Computed values

1. InGaZnO4 quenched into the amorphous state at 3 K ps⁻¹, In atom (bonded to 5 O; 3.78 Å from the defect) at an O vacancy (charge 0; the missing O was bonded to 2 Ga and 1 Zn; nearest metals Ga at 1.4 Å, Zn at 1.4 Å, Ga at 2.1 Å, Zn at 3.5 Å and Zn at 3.6 Å): HSE06 on r2SCAN geometries (remark: such values missed their lab check, which had only other elements; a learned potential made the glass; the sign means little, as η is near 1) ¹¹⁵In NQCC (C_Q) -149 MHz